Simulation summary

We ran DFT-r2SCAN on HfSn2GeO8 (Imm2, no. 44) and found that its lowest zone-center optical phonon frequency (negative if imaginary) is 69.05 cm⁻¹, its mean phonon thermal conductivity κph at a temperature of 300 K is 18.35 W/(m·K) and its mean κ_lat of the monoisotopic crystal at T = 300 K is 18.75 W/(m·K). When Ir2Ni (Immm, no. 71) is calculated with SevenNet-l3i5 (machine-learned potential), the lowest zone-center optical phonon frequency (negative if imaginary) is 107.8 cm⁻¹. When MgCdS2 (P4/mmm, no. 123) is calculated with DFT-r2SCAN, the lowest zone-center optical phonon frequency (negative if imaginary) is 86.27 cm⁻¹. We ran SevenNet-l3i5 (machine-learned potential) on CsRb3Fe2O4 (Amm2) and found that its lowest zone-center optical phonon frequency (negative if imaginary) is 42.78 cm⁻¹.